crystal & system & method & remark & initial-state O 1s binding-energy shift (relative to its element's mean in the defect-free film) [eV] & initial-state O 1s binding-energy shift (relative to the same atom without the defect) [eV] \\
\hline
melt-quenched amorphous InGaZnO$_4$ (quench rate 270 K/ps) & O atom (bonded to 1 In, 1 Ga and 1 Zn; 3.79 Å from the defect) at an O vacancy (charge 0; the missing O was bonded to 2 In, 1 Ga and 1 Zn; nearest metals Zn at 1.8 Å, In at 1.9 Å, In at 2.7 Å, Ga at 3.3 Å and Ga at 3.5 Å) & r2SCAN meta-GGA & not checked against measurements; a learned potential made the glass; includes a lasting rearrangement of the glass; with the core hole its sign may differ & -0.17 & -0.15 \\